{"compound": "fcc Cu(111)/rhombohedral CaCO3(0001) contact", "method": "r2SCAN+rVV10 with HSE06 band edges", "remark": "this method failed a lab check: a barrier's change between two metals on one substrate", "Schottky barrier height for electrons [eV]": 3.98, "Schottky barrier height for holes [eV]": 3.16}
{"compound": "rhombohedral AlF3(0001)/rhombohedral MoS2(0001)", "method": "r2SCAN+rVV10", "ideal work of separation [J/m2]": 0.176, "minimum interfacial distance [Å]": 2.94, "interface dipole barrier [eV]": -0.00393}
{"compound": "tetragonal MnCoAl", "space_group": "I4mm, no. 107", "method": "r²SCAN", "maximum magnetic moment on an individual atom [Bohr magnetons]": 3.54, "μ_0M_s [T]": 1.509, "absolute spin polarisation at the Fermi level [%]": 100, "E(lowest non-FM order) − E(FM) [meV per magnetic atom]": 51}
{"compound": "Rh(111) bonded to SrO-terminated SrTiO3(001)", "method": "r2SCAN+rVV10 with HSE06 band edges", "Schottky barrier height for electrons [eV]": 1.38}
{"compound": "monoclinic Zn3TeSe2 (010)", "space_group": "Cc, no. 9", "method": "r²SCAN", "surface energy [J/m2]": 0.34}
{"compound": "cubic GaAs(110)/rhombohedral Sr2NBr(10-14)", "method": "r2SCAN+rVV10", "ideal work of separation [J/m2]": 0.716, "minimum interfacial distance [Å]": 1.89, "interface dipole barrier [eV]": 1.98}
{"compound": "trigonal Sm2O2S(0001)/cubic Si(111), fit 4", "method": "r2SCAN+rVV10", "minimum interfacial distance [Å]": 1.75}
{"compound": "hexagonal Pd2Si(10-10)/tetragonal BaAu2O4(100) contact", "method": "r2SCAN+rVV10 with HSE06 band edges", "remark": "this method failed a lab check: a barrier's change between two metals on one substrate", "Schottky barrier height for electrons [eV]": 0.803, "Schottky barrier height for holes [eV]": 2.20}
{"compound": "orthorhombic Co2Si(101)/cubic Y2O3(110)", "method": "r2SCAN+rVV10", "minimum interfacial distance [Å]": 1.68, "interface dipole barrier [eV]": 2.70}
{"compound": "P4/nmm HfSiS(001) on Fm-3m HfO2(110), fit 2", "method": "r2SCAN+rVV10", "remark": "this method failed a lab check: work of separation", "ideal work of separation [J/m2]": 0.483}
{"compound": "Fm-3m Pd(111) on P-3m1 CaMg2N2(0001)", "method": "r2SCAN+rVV10", "minimum interfacial distance [Å]": 2.15, "interface dipole barrier [eV]": 2.23}
{"compound": "F-43m GaP(110) on P63/mmc LaSeF(10-10)", "method": "r2SCAN+rVV10", "ideal work of separation [J/m2]": 0.521, "minimum interfacial distance [Å]": 1.91, "interface dipole barrier [eV]": 1.04}